First-principles data

YTiP2 [R-3m]; r2SCAN; atomic volume 19 Å3/atom
Be2Cs2S3 [C2/c, no. 15]; HSE06; calculated energy band gap 4.4 eV